Computed values

| Crystal | Space group | Method | Result |
|---|---|---|---|
| InTlO2 | R-3m | r²SCAN+rVV10 | G 43 GPa; modulus of elasticity 114 GPa |
| LaTlSe4 | P4/nbm | r²SCAN+rVV10 | calculated band gap E_g 0.98 eV |
| LuCsSe2 | P63/mmc | HSE06 hybrid DFT | calculated smallest direct gap 3.34 eV |
| MgLaCaH7 | I4mm | r2SCAN meta-GGA | ΔE_f -0.51 eV per atom |
| Ni2ThSi | P63/mmc | r2SCAN meta-GGA | density 9.42 g/cm3; E_hull (compound itself excluded from the hull) 35 meV atom⁻¹; energy of cohesion 5.66 eV per atom; density of states at the Fermi level 0.84 per eV per atom |
| Nb5P3N | P63/mcm | r2SCAN meta-GGA | total magnetic moment per atom 0.00 μB per atom |
| MnCoIrSi | R-3m | r2SCAN meta-GGA | site magnetic moment (max.) 3.39 Bohr magnetons; volume magnetization μ_0M 1.19 T; absolute spin polarisation at the Fermi level 100 %; energetic preference for ferromagnetism over the lowest-lying alternative ordering 41 meV per magnetic atom |
| AgBI4 | Cc | r2SCAN meta-GGA | density 4.45 g/cm3; E_hull (compound itself excluded from the hull) 37 meV atom⁻¹; energy of cohesion 2.48 eV per atom |